formula & space group & case & functional & initial slope of the equibiaxial stress–strain curve [GPa] \\
\hline
RuSi (ruthenium monosilicide) & Pm$\bar{3}$m, No. 221 & (111) biaxial tension, equal in-plane strains, zero out-of-plane normal stress & DFT-r2SCAN & 332 \\